{"compound": "low-density amorphous InGaZnO4 (5.53 g/cm³)", "system": "O atom (bonded to 1 In, 1 Ga and 2 Zn; 3.42 Å from the defect) at an O vacancy (charge +2; the missing O was bonded to 2 Ga and 1 Zn; nearest metals Ga at 1.8 Å, Zn at 2.0 Å, Ga at 2.1 Å, Ga at 3.3 Å and Ga at 3.7 Å)", "method": "LAK on r2SCAN geometries", "remark": "such values missed their lab check; a learned potential made the glass; the sign means little, as η is near 1", "NQCC C_Q for ¹⁷O [MHz]": -2.67}